DFT results

Crystal & Space group & System & Theory & Remark & Result \\
\hline
La$_4$H$_{11}$ & I4/mmm & - & r2SCAN+rVV10 & - & highest plasma frequency 2.37 eV; ratio of the highest to the middle plasma frequency 1.1 \\
Zn3Te & Pm-3m & - & r2SCAN+rVV10 & - & volume 19.0 Å³ per atom \\
HfRe & Fd-3m & - & r²SCAN & - & calculated band gap 0.00 eV \\
RbTaO3 & Pm-3m & - & r²SCAN & - & density-of-states mass of the holes 7.683 mₑ; holes' distance to the next band at their edge 0.00 eV \\
ZnBe4S5 & Imm2 & temperature: 300, bands: hse06, carriers: holes, doping: 19 & AMSET (r2SCAN's bands fitted to HSE06's, with spin-orbit coupling) & - & mobility of holes at 300 K by AMSET 112 cm²/(V s); mobility of holes at 300 K by AMSET along the second-best axis 71 cm²/(V s); share of polar phonons in the pure crystal's scattering of holes at 300 K 81 %; rate at which polar phonons scatter holes in the pure crystal at 300 K 19.9 per ps; mobility with 10¹⁹ holes per cm³ at 300 K by AMSET 39 cm²/(V s); conductivity with 10¹⁹ holes per cm³ at 300 K by AMSET 62 S/cm \\
RbOCN (rubidium cyanate) & Cmc2$_1$ & - & r²SCAN & - & calculated least direct gap 4.81 eV \\
LaPb & P4/mmm & spin polarisation off & r²SCAN & - & density 9.08 g/cm³; cohesive energy 4.11 eV/atom; states at Fermi level 0.928 per eV per atom \\
TbBiNb2O8 & C2 & - & HSE06 & 4f levels left out & calculated least direct gap 4.28 eV \\
Ti$_3$O & P6$_3$22 & - & anisotropic Eliashberg theory in PBEsol & - & superconducting temperature by anisotropic Eliashberg theory 3.2 K \\
Pd$_2$CuZn & P4/mmm & - & r²SCAN & - & shear modulus 62 GPa; Young's modulus 165 GPa \\
FeNiP$_2$ & P2$_1$/m & wavelength: 633, thickness: 10 & PBEsol & - & mean absorption of a small sphere in water from 400 to 700 nm 11.7 μm² per μm³; mean absorption of a small sphere in water from 700 to 1350 nm 5.3 μm² per μm³; mean ε2 of the transitions between bands from 800 to 2500 nm 24.8 \\
Zr$_2$Se$_3$ & Immm & - & r2SCAN+D4 & - & volume 22.9 Å³ per atom \\
Si$_3$P$_2$ & C2/m & - & r²SCAN & - & calculated least direct gap 1.50 eV \\
ReRhPt & Pnma & element: Pt & PBEsol, harmonic & - & root-mean-square displacement of Pt along one axis at 298 K by PBEsol 0.048 Å \\
SrGaSi & P$\bar{6}$m2 & - & r2SCAN, for the best-conducting or the mean polarisation & - & photon energy at which transitions between bands give an ε2 of 1 for the best-conducting or the mean polarisation 0.75 eV \\
NaTlTe2 & P-6m2 & - & r2SCAN+rVV10 & - & volume 35.0 Å³ per atom \\
La$_3$PbO & Pm$\bar{3}$m & - & r2SCAN with the coupling to phonons & - & Sommerfeld coefficient γ in r2SCAN 18.40 mJ/(mol K²) \\
YScTe3 & Fddd & temperature: 300 & PET-OMat, anharmonic (SCPH), on a structure that the potential relaxed and DFT didn't & - & lowest static frequency in the superlattice at 300 K by SCPH in a learned potential 22 cm⁻¹; static frequency of the softest mode that doubles the cell at 300 K by SCPH in a learned potential 22 cm⁻¹; anharmonicity σ at 300 K by SCPH in a learned potential 0.25; vibrational free energy at 300 K by SCPH in a learned potential -54.3 meV per atom; temperature from which it is stable by SCPH in a learned potential 0.0 K \\
Lu$_2$Ir$_2$B & Immm & - & PBEsol & - & net magnetic moment 0.00 μB per atom \\
Cs$_2$CrSnBr$_6$ & P4/mmm & - & HSE06 & - & calculated band gap 0.20 eV \\
CsYO$_2$ & P6$_3$mc & - & r²SCAN & - & volume 18.6 Å³ per atom \\
LiHgCd$_2$ & Cmcm & - & PBEsol, quasi-harmonic to first order & - & mean linear thermal expansion at 300 K by PBEsol 29.9 10⁻⁶/K; mean Grüneisen parameter at 300 K by PBEsol 2.21 \\
Nd$_2$TiO$_2$N$_2$ & Cmce & - & r²SCAN & - & formation energy -2.56 eV per atom \\
LiSc$_2$Os & Fm$\bar{3}$m & - & r²SCAN & - & formation energy -0.32 eV per atom \\
CaPaP$_2$ & I4$_1$/amd & - & r²SCAN & - & largest atomic moment 0.37 μB; magnetisation 0.00 T; size of the spin polarisation at Fermi level 0.0 %; lead of parallel spins over the best other order -6.1 meV per magnetic atom \\
NaMoO$_3$F & Pnma & - & HSE06 & - & calculated least direct gap 5.02 eV; density 3.70 g/cm³; energy above competing phases 8 meV/atom \\
RbLiWO$_4$ & P6$_3$ & - & r2SCAN, of the electrons alone, at long wavelengths & - & refractive index 1.580; birefringence 0.000 \\
Mn$_3$Pd$_3$Ge$_2$As & P$\bar{6}$2m & - & r²SCAN & - & density 8.34 g/cm³; energy above competing phases 62 meV/atom; cohesive energy 4.01 eV/atom; states at Fermi level 0.43 per eV per atom \\
Sr$_2$Ag$_2$Te & P$\bar{3}$m1 & - & r2SCAN+rVV10, from the Fermi surface & - & mean plasma frequency 3.41 eV \\
monoclinic AlNbO4 & C2/m & - & r²SCAN & - & rise of pressure for each kelvin at fixed volume and 300 K by r2SCAN 2.01 MPa/K \\
TlF & Pbcm & - & HSE06 & - & calculated band gap 4.18 eV \\
Mg$_2$ScSbO$_6$ & R3 & - & HSE06 & - & calculated band gap 5.82 eV \\